Calculated properties

r²SCAN gives Mo substituting for Al at the Σ5 (310)[001] symmetric tilt grain boundary in CsCl-type RhAl (substituting on the most compressed Al site, one solute atom per 0.84 nm²) (remark: not checked against measurements) a solute binding energy relative to a substitutional site in bulk RhAl, negative if bound of -0.55 eV.